When HfTiV2Mo8 [Pmm2] is calculated with vdW-DF (remark: doubtful: it includes the strain energy of another functional's geometry), the excess enthalpy over a mechanical mixture of P-4m2 TiV3Mo8 and P-4m2 Hf3TiMo8 is 7.592 meV/atom.